Calculated properties

formula & symmetry & method & result \\
\hline
calcium metavanadate & C2/m & HSEsol & calculated Eg^dir 4.70 eV; density 3.04 g/cm³; formation energy with respect to competing phases -24 meV per atom \\
Ba3Ga4O9 & P-1 & HSE06 & calculated Eg^dir 4.74 eV; calculated band gap in the presence of spin-orbit coupling 4.68 eV \\